Simulation summary

With r2SCAN+rVV10, we obtain for orthorhombic RbLaCdTe3 (No. 63) an electron effective mass along [100] of 0.35 m0, a m_e* along c of 0.88 m0 and an electron mass parallel to the b-axis of 1.0 m0. Calculations on monoclinic CaGe(PO4)2 (No. 15) with r²SCAN yield an electron mass parallel to the b-axis of 0.51 m0, a m_n* at 31° to the bc-plane normal of 0.88 m0 and an electron effective mass m_e* at 31° from c of 0.96 m0. Calculations on Tl6I5Br (C2/m) with r2SCAN+rVV10 yield an electron effective mass in a direction tilted 18 degrees from the perpendicular to the ab plane of 0.33 m0 and a conduction-band effective mass normal to that direction of 0.32 m0. Calculations on monoclinic K8Pd3H8 (No. 12) with r²SCAN yield an electron mass parallel to the b-axis of 0.47 m0, an electron m* at 26° relative to [101] of 0.56 m0 and an electron m* at 23° relative to [10−1] of 0.72 m0. Calculations on monoclinic Na2RhF8 (No. 12) with r²SCAN yield a m_n* at 10° to the bc-plane normal of 30 m0 and an electron mass parallel to the b-axis of 45 m0. Calculations on tetragonal LuPuO4 (No. 123) with r²SCAN yield an electron mass m* in the basal (ab) plane of 1.6 m0 and a m_e* along c of 2.3 m0. With r2SCAN+U+rVV10, we obtain for Na2AgNiBr6 (P1) an electron effective mass m_e* at 7° from c of 0.71 m0, a m_e* (7° from [100]) of 1.2 m0 and an electron effective mass perpendicular to the ac plane of 39 m0. With r²SCAN, we obtain for orthorhombic TlBH4 (No. 44) a m_e* along c of 0.65 m0, an electron effective mass along [100] of 1.0 m0 and an electron mass parallel to the b-axis of 1.0 m0. Calculations on hexagonal SrFe12O19 (No. 194) with r2SCAN+U yield an electron mass m* in the basal (ab) plane of 4.0 m0 and a m_e* along c of 5.2 m0. Calculations on orthorhombic Cu8SiSe6 (No. 31) with r²SCAN yield an electron mass parallel to the b-axis of 0.17 m0, a m_e* along c of 0.18 m0 and an electron effective mass along [100] of 0.22 m0. With r²SCAN, we obtain for monoclinic K3Bi2V3O12 (No. 15) an electron effective mass m_e* at 8° from c of 2.6 m0, an electron mass parallel to the b-axis of 2.7 m0 and a m_n* at 8° to the bc-plane normal of 14 m0. With r2SCAN+rVV10, we obtain for monoclinic ScPuBr5 (No. 11) a m_e* (14° from [100]) of 3.9 m0, an electron mass parallel to the b-axis of 4.4 m0 and an electron effective mass in a direction tilted 14 degrees from the perpendicular to the ab plane of 13 m0. With r2SCAN+U+rVV10, we obtain for trigonal KBiMnBr6 (No. 163) an electron mass m* in the basal (ab) plane of 1.6 m0 and a m_e* along c of 7.7 m0. With r2SCAN+rVV10, we obtain for orthorhombic Sr3BiP (No. 62) an electron effective mass along [100] of 0.14 m0, a m_e* along c of 0.17 m0 and an electron mass parallel to the b-axis of 0.19 m0. With r2SCAN+rVV10, we obtain for orthorhombic Rb2Mn3Se4 (No. 72) an electron effective mass along [100] of 2.2 m0, an electron mass parallel to the b-axis of 6.5 m0 and a m_e* along c of 9.3 m0. With r2SCAN+rVV10, we obtain for InAlSe2 (C2/c) an electron effective mass m_e* at 4° from c of 0.13 m0, a m_n* at 4° to the bc-plane normal of 0.42 m0 and an electron mass parallel to the b-axis of 0.48 m0.